* zincite (ZnO), Ga on the Zn site neighboring a missing Zn atom (Ga$_{\mathrm{Zn}}$–v$_{\mathrm{Zn}}$), charge +1, spin 1, about Cs symmetry, nucleus: Zn with 4 O at 1.94 to 2.00 Å, 2.0 Å from the atom with the most spin, mean of 2 alike, the higher in isotropic coupling's size of 2 such: r2SCAN on HSE06 geometries (remark: the isotropic part lacks core polarization) ⁶⁷Zn Fermi contact parameter a -10.6 MHz, ⁶⁷Zn anisotropic hyperfine constant b (A∥ = a + 2b) -1.25 MHz